{"formula": "amorphous InGaZnO4 (a-InGaZnO4)", "case": "Zn atom (bonded to 4 O at 1.95 to 2.04 Å), quenched structure 6, no defects", "xc": "HSE06 on r²SCAN geometries", "remark": "such values missed their lab check; a learned potential made the glass; the sign means little, as η is near 1", "⁶⁷Zn quadrupolar coupling constant C_Q [MHz]": -20.4}